First-principles data

Ge-doped (11-22)[1-100] symmetric tilt GB in hcp Ru, Γ = 1/0.95 atoms/nm²
functional: DFT-PBEsol
remark: the same calculation in r2SCAN missed its lab check
ΔE$_{seg}$ for the most stable segregation site, bulk Ru substitutional reference (negative = attractive): -0.38 eV

Mg at the Ru(0001)/TiN(111) coincidence interface with N-terminated TiN, substituting at the most open Ru lattice site, areal density one solute per 1.01 nm², 16:13 cell matching, rotation angle 13.9°, TiN in-plane strains of 0.3% and 0.3%
functional: DFT-r2SCAN
remark: not checked against measurements; an idealized interface, with no sites tried inside the TiN
E$_{seg}$ relative to a substitutional site in bulk Ru (negative if bound): -0.43 eV

S at the Ru(0001)/Ta-terminated WC-type TaN(0001) coincidence interface, solute replacing Ru, d = 3.3 Å from the interface plane, solute density 1/1.01 nm⁻², coincidence cell 16:13, twist 13.9°, ε(TaN) = 2.2%, 2.2%
functional: DFT-r2SCAN
remark: not checked against measurements; an idealized interface, with no sites tried inside the TaN
E$_{seg}$ relative to a substitutional site in bulk Ru (negative if bound): -0.75 eV

Al at the coincidence interface of Ru(0001) with two sheets of graphene, solute on the Ru site of highest compression, interfacial coverage 1 atom / 0.82 nm², surface cells matched 13:16, rotation 13.9°, graphene strained -1% and -1%
functional: r2SCAN+rVV10
remark: not checked against measurements; an idealized interface, with no sites tried inside the graphene
E$_{seg}$ relative to a substitutional site in bulk Ru (negative if bound): -0.36 eV

Ni segregated to the coincidence interface between Ru(0001) and Si-terminated 3C-SiC(111), substituting at the most open Ru lattice site, areal density one solute per 0.76 nm², 4:3 cell matching, rotation angle 30°, SiC in-plane strains of 1.4% and 1.4%
functional: DFT-r2SCAN
remark: not checked against measurements; an idealized interface, with no sites tried inside the SiC
E$_{seg}$ relative to a substitutional site in bulk Ru (negative if bound): -0.19 eV

Ta segregated to the coincidence interface between Ru(0001) and N-terminated wurtzite AlN(000-1), interfacial solute density of one atom per 0.76 nm², 4:3 surface cells in coincidence at 30°, AlN side strained by 0.5% and 0.5%
functional: DFT-PBEsol
remark: not checked against measurements; an idealized interface, with no sites tried inside the AlN
ΔE$_{seg}$ for the most stable segregation site, bulk Ru substitutional reference (negative = attractive): -1.55 eV

Cl dopant at the coincident-lattice interphase boundary between Ru(0001) and body-centred cubic Ta(110), interfacial solute density of one atom per 0.76 nm², 6:5 surface cells in coincidence at 19.5°, tantalum layer strained by 0.2% and -1.8%
functional: DFT-PBEsol
remark: not checked against measurements; an idealized interface, with no sites tried inside the Ta
ΔE$_{seg}$ for the most stable segregation site, bulk Ru substitutional reference (negative = attractive): -1.56 eV